Computed values

CrIr$_{3}$ (space group Pm$\bar{3}$m, cubic)
functional: r2SCAN
volume per atom: 13.9 Å3/atom